First-principles data

crystal & symmetry & method & remark & magnetic moment per atom [μB/atom] \\
\hline
GdRbSe2 & R-3m & DFT-r2SCAN & - & 0.00 \\
B6MnO18ScSr6 & P-1 & r²SCAN+U & the magnetic order is undecided & 0.12 \\
BaIn2Mg5 & Immm & DFT-r2SCAN & - & 0.00 \\
IrLa3O7 & Cmcm & DFT-r2SCAN & - & 0.00 \\
Sb3Te2Se & P-3m1 & vdW-DF-cx & - & 0.00 \\
Pr2PdAs2 & P63/mmc & DFT-r2SCAN & 4f moments left out & 0.00 \\
Bi2Ca2OSr2 & I4/mmm & DFT-r2SCAN & - & 0.00 \\
S4Tm3 & Cmmm & r²SCAN+rVV10 & 4f moments left out & 0.00 \\